DFT results

Calculations on Cd4Sn3Pb intermetallic (space group #121) with RPBE yield a heat of formation of 0.14 eV per atom.
With rSCAN, we obtain for the hafnium niobium nitride HfNbN2 (space group #187) a heat of formation of -1.64 eV per atom.
With PBE, we obtain for the rubidium lithium oxide RbLi3O2 (space group #164) a heat of formation of -1.39 eV per atom.
Calculations on the lanthanum titanium ruthenium oxide La2TiRuO6 (space group #123) with LDA yield a heat of formation of -3.08 eV per atom.
With PBE+U, we obtain for the potassium niobium chromium oxide K2Nb4Cr2O13 (space group #12) a heat of formation of -2.75 eV per atom.
Calculations on Zr4GaAlC2 (space group P-6m2) with SevenNet-0 (machine-learned potential) yield a heat of formation of -0.72 eV per atom.
With PBE, we obtain for La3MnBi5 (space group P63/mcm) a heat of formation of -0.64 eV per atom.
Calculations on BaSrTi2O6 (space group P4mm) with PBEsol yield a heat of formation of -3.25 eV per atom.
With PBEsol, we obtain for Si2CGe (space group #160) a heat of formation of 0.30 eV per atom.
Calculations on the tantalum vanadium nitride TaVN2 (space group #187) with PET-OMAD-S (machine-learned potential) yield a heat of formation of -1.33 eV per atom.
With PBE, we obtain for Li4Br3Cl (space group Pm-3m) a heat of formation of -1.67 eV per atom.
With r²SCAN, we obtain for SnGeSe2 (space group #31) (remark: doubtful: it includes the strain energy of another functional's geometry) a heat of formation of -0.30 eV per atom.
With PBEsol, we obtain for iron(II) telluride (FeTe) (space group #63) a heat of formation of 0.03 eV per atom.
Calculations on collinsite (Ca2MgH4P2O10) with LDA (remark: doubtful: it includes the strain energy of another functional's geometry) yield a heat of formation of -2.66 eV per atom.
Calculations on the cadmium zinc selenide CdZn4Se5 (space group #119) with PBE+D3 (remark: doubtful: it includes the strain energy of another functional's geometry) yield a heat of formation of -0.68 eV per atom.
With PBE, we obtain for In2B3PSb4 (space group #160) a heat of formation of 0.25 eV per atom.
Calculations on LaPtAl3 intermetallic (space group #107) with PBE yield a heat of formation of -0.86 eV per atom.
Calculations on PtPdGeSi (space group #6) with PW91 (remark: doubtful: it includes the strain energy of another functional's geometry) yield a heat of formation of -0.50 eV per atom.
Calculations on CoFePt2Ni4 intermetallic (space group #47) with PET-OMat-S (machine-learned potential) yield a heat of formation of -0.12 eV per atom.
Calculations on the platinum cobalt vanadium silicide Pt2CoVSi4 (space group #6) with PBE yield a heat of formation of -0.51 eV per atom.
With PBEsol, we obtain for the tungsten vanadium nitride W2VN3 (space group #12) a heat of formation of -0.41 eV per atom.
Calculations on Ge6STe5 (space group #1) with SevenNet-0 (machine-learned potential) yield a heat of formation of -0.13 eV per atom.
Calculations on SZO (SrZrO3) (space group #74) with r²SCAN (remark: doubtful: it includes the strain energy of another functional's geometry) yield a heat of formation of -3.64 eV per atom. Measurements on SrZrO3 (Pnma) find a formation enthalpy of -1767.3 kJ/mol, or -3.6634 eV/atom (298 K).
Calculations on Ga4NP2Sb (space group #115) with PBE yield a heat of formation of -0.13 eV per atom.
With PBE, we obtain for the barium zirconium niobium oxide Ba2ZrNbO6 (space group #123) (remark: doubtful: it includes the strain energy of another functional's geometry) a heat of formation of -3.03 eV per atom.
With PBEsol, we obtain for layered perovskite Sr2VO4 a heat of formation of -2.88 eV per atom.
Calculations on the ruthenium cobalt nickel silicide Ru2CoNiSi8 (space group #160) with r²SCAN yield a heat of formation of -0.35 eV per atom.
With r²SCAN, we obtain for WC (space group P63mc) a heat of formation of 0.41 eV per atom. Experiment gives WC (P-6m2) a formation enthalpy of -37.7 kJ/mol (298 K).
Calculations on the barium strontium lead oxide BaSrPb2O6 (space group #123) with r²SCAN yield a heat of formation of -1.86 eV per atom.
Calculations on PbGe3Se8 (space group #65) with PET-OMat-S (machine-learned potential) yield a heat of formation of 0.09 eV per atom.
Calculations on the zirconium platinum silicide ZrPtSi2 (space group #51) with PBE yield a heat of formation of -0.68 eV per atom.
With LDA, we obtain for tantalum dioxide (TaO2) (space group #205) a heat of formation of -2.73 eV per atom.